Simulation summary

DFT (PBEsol) gives Be2 Cu1 In1 S4 [I-42m] a ΔHf of -0.77 eV atom⁻¹. LAK predicts that Sc2SiSe [C2/m] has a density of states within about 0.4 eV of the Fermi energy of 0.208 states/eV per atom. DFT (PBEsol) predicts that BeCdZn2Te4 [R3m] (remark: without LO-TO splitting) has a highest optical phonon frequency at Γ of 468 cm⁻¹. DD-RSH-CAM+SOC predicts that ordered Sr2Cd0.5Hg0.5As2 [Cm] has a theoretical minimum direct band gap of 0.883 eV. DFT (PBEsol) gives La2 Mg1 O6 Si1 [I4/m] (under biaxial strain of -2.4% in the (001) plane) a volume of 10.6 Å³ per atom. r2SCAN meta-GGA gives SrPdP [I41md] (-1.5% uniaxial strain along [100]) a volume of 21.5 Å³ per atom. r2SCAN+SOC predicts that Fe1 Ir2 [P-3m1] has a density of states within about 0.4 eV of the Fermi energy of 0.918 states/eV per atom, a maximum local spin moment of 2.988 μB and a largest single-atom μ_orb (magnitude) of 0.075 μB. DFT (PBEsol) predicts that Au2 Ga1 Ti3 [P4/mmm] (at the lattice parameters of Ti3Pt2Ga) has a phonon contribution to the basal-plane electrical resistivity at 300 K of 15.69 μΩ-cm, a ρph(300 K) along c of 41.74 μΩ-cm, an electron-phonon coupling parameter of 0.449 and an electronic mean free path ℓ at 300 K of 4.720 nm.